r²SCAN+U run on Sr3MnAsF5 (R3m) finished: gain of a non-collinear order over the lowest collinear one = 8.3 meV per magnetic atom, gain of a non-collinear order with the crystal held = 8.3 meV per magnetic atom, gain of a non-coplanar order over the lowest flat or collinear one = 0.0 meV per magnetic atom, gain of the lowest order found, collinear or not, over the try's own = 12.2 meV per magnetic atom, angle between the nearest spins that lie on no one line = 120 °, net moment per magnetic atom with spins free to turn = 0.00 μB
DFT (LDA) run on ThMn2GaGe (P4/nmm) finished: gain of a non-collinear order over the lowest collinear one = 9.4 meV per magnetic atom, gain of a non-collinear order with the crystal held = 14.1 meV per magnetic atom, gain of the lowest order found, collinear or not, over the try's own = 9.4 meV per magnetic atom, angle between the nearest spins that lie on no one line = 117 °, net moment per magnetic atom with spins free to turn = 0.00 μB, magnetisation with spins free to turn = 0.00 T
DFT-r2SCAN run on NbMnP (P-62m) finished: gain of a non-collinear order over the lowest collinear one = 6.1 meV per magnetic atom, gain of a non-collinear order with the crystal held = 8.2 meV per magnetic atom, gain of a non-coplanar order over the lowest flat or collinear one = 0.0 meV per magnetic atom, gain of the lowest order found, collinear or not, over the try's own = 6.1 meV per magnetic atom, angle between the nearest spins that lie on no one line = 120 °, net moment per magnetic atom with spins free to turn = 0.00 μB
r²SCAN+U run on BaMnFe4O8 (P-31m) finished: gain of a non-collinear order over the lowest collinear one = 3.1 meV per magnetic atom, gain of a non-collinear order with the crystal held = 3.8 meV per magnetic atom, gain of a non-coplanar order over the lowest flat or collinear one = 0.0 meV per magnetic atom, gain of the lowest order found, collinear or not, over the try's own = 4.9 meV per magnetic atom, angle between the nearest spins that lie on no one line = 161 °, net moment per magnetic atom with spins free to turn = 0.00 μB